Computed values

| Formula | Symmetry | Functional | Direct-transition absorption onset at α = 1 × 10⁴ cm⁻¹ [eV] | Theoretical onset energy in excess of the band gap E$_{g}$ [eV] | Direct-transition absorption onset at α = 10 × 10⁴ cm⁻¹ [eV] | 589 nm absorption coefficient due to k-conserving transitions [per μm] | Limiting efficiency of a 0.5-micrometre-thick solar cell based on the direct absorption spectrum [%] |
|---|---|---|---|---|---|---|---|
| Nb(O$_{2}$)F$_{5}$ | Imm2 | r²SCAN+rVV10 shifted to the HSE06 gap | 4.62 | 0.33 | 7.66 | 0.00 | 0.0 |
| Sr$_{3}$WO$_{6}$ | P2$_{1}$/c | r²SCAN shifted to the HSE06 gap | 4.92 | 0.37 | 5.14 | 0.00 | 0.0 |
| HgTcO4F | C2/m | r²SCAN+rVV10 shifted to the HSE06 gap | 3.99 | 0.25 | 4.32 | 0.00 | 0.0 |
| NaPb$_{2}$AlF$_{8}$ | P$\bar{1}$ | r²SCAN shifted to the HSE06 gap | 6.21 | 0.16 | 6.52 | 0.00 | 0.0 |
| Mg(H2PO4)2·4H2O | P-1 | r²SCAN+rVV10 shifted to the HSE06 gap | 8.11 | 0.52 | 9.27 | 0.00 | 0.0 |
| Pb$_{4}$SBr$_{6}$ | Cm | r²SCAN+rVV10 shifted to the HSE06 gap | 3.11 | 0.24 | 3.69 | 0.00 | 3.3 |
| CsFeCr2O8 | C2/m | r²SCAN+U shifted to the HSE06 gap | 3.36 | 0.22 | 3.46 | 0.00 | 2.1 |
| Na$_{2}$CdUCl$_{8}$ | P2/m | r²SCAN+U shifted to the HSE06 gap | 4.21 | 0.96 | 5.32 | 0.00 | 0.3 |
| Zn$_{3}$Cr$_{4}$(PO$_{4}$)$_{6}$ | P$\bar{1}$ | r²SCAN+U shifted to the HSE06 gap | 4.69 | 0.28 | 5.83 | 0.00 | 0.0 |
| RbEuO$_{2}$ | R$\bar{3}$m | r²SCAN shifted to the HSE06 gap | 3.63 | 0.45 | 3.87 | 0.00 | 0.6 |
| BaCaGaF7 | P2/c | r²SCAN shifted to the HSE06 gap | 8.85 | 0.32 | 9.76 | 0.00 | 0.0 |
| C4H10Cl2N2NiO2 | P21/c | r²SCAN+rVV10 shifted to the HSE06 gap | 5.98 | 0.83 | 6.88 | 0.00 | 0.0 |
| NaGaBr4 | Pnma | r²SCAN+rVV10 shifted to the HSE06 gap | 4.82 | 0.05 | 5.28 | 0.00 | 0.0 |
| C$_{10}$H$_{10}$Br$_{2}$Cl$_{4}$N$_{2}$O$_{2}$U | C2/m | r²SCAN+rVV10 shifted to the HSE06 gap | 4.61 | 0.33 | 4.66 | 0.00 | 0.0 |
| CsSrCrCl$_{6}$ | P312 | r²SCAN+U+rVV10 shifted to the HSE06 gap | 4.40 | 0.06 | 4.93 | 0.00 | 0.0 |
| alpha-Ca$_{3}$Al$_{2}$N$_{4}$ | - | r²SCAN shifted to the HSE06 gap | 3.72 | 0.30 | 4.04 | 0.00 | 0.7 |